BaBiBO4 in P21/m, at 600 K | r2SCAN meta-GGA | median free path (heat carriers): 6.1 nm | median speed (heat carriers): 1.9 km/s | median lifetime (heat carriers): 3.2 ps
triboron silicide in Imma | r2SCAN meta-GGA | Frohlich coupling (hole): 0.18 | Frohlich coupling (electron): 0.16